When the gas-phase reaction InF3(OMe2) → InF3 + Me2O is calculated with ωB97M-V//PBE0-D3(BJ) (remark: this method missed its lab check), the DH_298 (bond dissociation enthalpy) is 113.7 kJ/mol, the ΔGr at 298 K and 1 bar is 73 kJ/mol, the ΔGr at 500 K and 1 bar is 44 kJ/mol and the ΔGr at 700 K and 1 bar is 14 kJ/mol. When the gas-phase reaction ScCl3(thf) → ScCl3 + THF (thf: tetrahydrofuran) is calculated with PBE0-D3(BJ) (remark: not checked against measurements), the DH_298 (bond dissociation enthalpy) is 154.6 kJ/mol and the ΔS_rxn at 298 K and 1 bar is 154 J/(mol K). We ran PBE0-D3(BJ) on the gas-phase reaction AlH3(AsH3) → AlH3 + AsH3 (remark: this method missed its lab check) and found that its DH_298 (bond dissociation enthalpy) is 53.9 kJ/mol and its ΔS_rxn at 298 K and 1 bar is 120 J/(mol K). We ran ωB97M-V//PBE0-D3(BJ) on the gas-phase reaction PtMe2(PMe3)2 → PtMe(PMe3)2 + Me (remark: not checked against measurements) and found that its DH_298 (bond dissociation enthalpy) is 285.5 kJ/mol, its ΔGr at 298 K and 1 bar is 228 kJ/mol, its ΔGr at 500 K and 1 bar is 190 kJ/mol and its ΔGr at 700 K and 1 bar is 152 kJ/mol. When the gas-phase reaction Ba(tfac)2 → Ba(tfac) + tfac (tfac: trifluoroacetylacetonato) is calculated with r2SCAN-D4//PBE0-D3(BJ) (remark: not checked against measurements), the DH_298 (bond dissociation enthalpy) is 463.3 kJ/mol. We ran ωB97M(2)//PBE0-D3(BJ) on the gas-phase reaction Bi(NH2)3 → Bi(NH2)2 + NH2 (remark: not checked against measurements) and found that its DH_298 (bond dissociation enthalpy) is 250.4 kJ/mol. We ran PBE0-D3(BJ) on the gas-phase reaction Ti(CF3)(OMe)3 → Ti(OMe)3 + CF3 and found that its DH_298 (bond dissociation enthalpy) is 239.8 kJ/mol and its ΔS_rxn at 298 K and 1 bar is 212 J/(mol K). We ran ωB97M-V//PBE0-D3(BJ) on the gas-phase reaction Sn(allyl)2 → Sn(allyl) + allyl (remark: not checked against measurements) and found that its DH_298 (bond dissociation enthalpy) is 180.1 kJ/mol, its ΔGr at 298 K and 1 bar is 129 kJ/mol, its ΔGr at 500 K and 1 bar is 93 kJ/mol and its ΔGr at 700 K and 1 bar is 57 kJ/mol. We ran ωB97M-V//PBE0-D3(BJ) on the gas-phase reaction Hf(GeH3)(NMe2)3 → Hf(NMe2)3 + GeH3 (remark: not checked against measurements) and found that its DH_298 (bond dissociation enthalpy) is 302.2 kJ/mol, its ΔGr at 298 K and 1 bar is 253 kJ/mol, its ΔGr at 500 K and 1 bar is 217 kJ/mol and its ΔGr at 700 K and 1 bar is 183 kJ/mol. When the gas-phase reaction Cu(acac)(CNMe) → Cu(acac) + CNMe (CNMe: methyl isocyanide, acac: acetylacetonato) is calculated with r2SCAN-D4//PBE0-D3(BJ) (remark: this method missed its lab check), the DH_298 (bond dissociation enthalpy) is 213.1 kJ/mol. When the gas-phase reaction MnCp(CO)2(PF3) → MnCp(CO)2 + PF3 is calculated with ωB97M-V//PBE0-D3(BJ) (remark: this method missed its lab check; unsure, as CCSD(T) disagrees; a ground state's spin is unsure), the DH_298 (bond dissociation enthalpy) is 179.2 kJ/mol, the ΔGr at 298 K and 1 bar is 118 kJ/mol, the ΔGr at 500 K and 1 bar is 75 kJ/mol and the ΔGr at 700 K and 1 bar is 33 kJ/mol. When the gas-phase reaction SnCl3(OtBu) → SnCl3 + OtBu is calculated with ωB97M(2)//PBE0-D3(BJ) (remark: not checked against measurements), the DH_298 (bond dissociation enthalpy) is 324.0 kJ/mol. When the gas-phase reaction SnCl2(NH2Me) → SnCl2 + MeNH2 is calculated with ωB97M(2)//PBE0-D3(BJ) (remark: not checked against measurements), the DH_298 (bond dissociation enthalpy) is 105.3 kJ/mol. We ran ωB97M(2)//PBE0-D3(BJ) on the gas-phase reaction BCl3(OH2) → BCl3 + H2O (remark: this method missed its lab check) and found that its DH_298 (bond dissociation enthalpy) is 22.9 kJ/mol. When the gas-phase reaction GeCl3(OiPr) → GeCl2(OiPr) + Cl is calculated with r2SCAN-D4//PBE0-D3(BJ), the DH_298 (bond dissociation enthalpy) is 367.2 kJ/mol. When the gas-phase reaction SbCl2(OiPr) → SbCl2 + OiPr is calculated with PBE0-D3(BJ) (remark: not checked against measurements), the DH_298 (bond dissociation enthalpy) is 297.2 kJ/mol and the ΔS_rxn at 298 K and 1 bar is 187 J/(mol K). When the gas-phase reaction BiI → Bi + I is calculated with CCSD(T)//PBE0-D3(BJ) (remark: not checked against measurements; spin-orbit coupling is treated only roughly), the DH_298 (bond dissociation enthalpy) is 189.0 kJ/mol. When the gas-phase reaction ZrCl3(NCO) → ZrCl3 + NCO is calculated with CCSD(T)//PBE0-D3(BJ) (remark: not checked against measurements), the DH_298 (bond dissociation enthalpy) is 484.6 kJ/mol. When the gas-phase reaction SnMe(NMe2)3 → SnMe(NMe2)2 + NMe2 is calculated with ωB97M-V//PBE0-D3(BJ) (remark: not checked against measurements), the DH_298 (bond dissociation enthalpy) is 249.9 kJ/mol, the ΔGr at 298 K and 1 bar is 191 kJ/mol, the ΔGr at 500 K and 1 bar is 149 kJ/mol and the ΔGr at 700 K and 1 bar is 107 kJ/mol. We ran ωB97M(2)//PBE0-D3(BJ) on the gas-phase reaction AlCl2(acac) → AlCl(acac) + Cl (acac: acetylacetonato) (remark: not checked against measurements) and found that its DH_298 (bond dissociation enthalpy) is 524.6 kJ/mol. When the gas-phase reaction MnCp(CO)2(CNMe) → MnCp(CO)2 + CNMe (CNMe: methyl isocyanide) is calculated with r2SCAN-D4//PBE0-D3(BJ) (remark: this method missed its lab check; a ground state's spin is unsure), the DH_298 (bond dissociation enthalpy) is 227.7 kJ/mol. When the gas-phase reaction SeMeF → SeMe + F is calculated with CCSD(T)//PBE0-D3(BJ), the DH_298 (bond dissociation enthalpy) is 329.1 kJ/mol. When the gas-phase reaction ReCl(CO)5 → ReCl(CO)4 + CO is calculated with CCSD(T)//PBE0-D3(BJ) (remark: not checked against measurements), the DH_298 (bond dissociation enthalpy) is 119.3 kJ/mol. When the gas-phase reaction CH3F → CH3 + F is calculated with ωB97M(2)//PBE0-D3(BJ), the DH_298 (bond dissociation enthalpy) is 459.5 kJ/mol. When the gas-phase reaction BMe2(SH) → BMe2 + SH is calculated with ωB97M-V//PBE0-D3(BJ) (remark: not checked against measurements), the DH_298 (bond dissociation enthalpy) is 462.1 kJ/mol, the ΔGr at 298 K and 1 bar is 414 kJ/mol, the ΔGr at 500 K and 1 bar is 381 kJ/mol and the ΔGr at 700 K and 1 bar is 347 kJ/mol. When the gas-phase reaction Hf(OMe)4(NH2Me) → Hf(OMe)4 + MeNH2 is calculated with ωB97M(2)//PBE0-D3(BJ) (remark: not checked against measurements), the DH_298 (bond dissociation enthalpy) is 72.5 kJ/mol. When the gas-phase reaction TiI(NMe2)3 → Ti(NMe2)3 + I is calculated with r2SCAN-D4//PBE0-D3(BJ), the DH_298 (bond dissociation enthalpy) is 352.1 kJ/mol. We ran PBE0-D3(BJ) on the gas-phase reaction Ti(SiH3)(NMe2)3 → Ti(SiH3)(NMe2)2 + NMe2 (remark: not checked against measurements) and found that its DH_298 (bond dissociation enthalpy) is 337.8 kJ/mol and its ΔS_rxn at 298 K and 1 bar is 223 J/(mol K). We ran CCSD(T)//PBE0-D3(BJ) on the gas-phase reaction Al(OH)3 → Al(OH)2 + OH (remark: not checked against measurements) and found that its DH_298 (bond dissociation enthalpy) is 540.9 kJ/mol. We ran ωB97M(2)//PBE0-D3(BJ) on the gas-phase reaction CuCl → Cu + Cl and found that its DH_298 (bond dissociation enthalpy) is 366.8 kJ/mol. When the gas-phase reaction BMe2(NH2) → BMe(NH2) + Me is calculated with CCSD(T)//PBE0-D3(BJ) (remark: not checked against measurements), the DH_298 (bond dissociation enthalpy) is 431.0 kJ/mol. When the gas-phase reaction Ti(NH2)(OMe)3 → Ti(NH2)(OMe)2 + OMe is calculated with PBE0-D3(BJ) (remark: not checked against measurements), the DH_298 (bond dissociation enthalpy) is 374.0 kJ/mol and the ΔS_rxn at 298 K and 1 bar is 167 J/(mol K).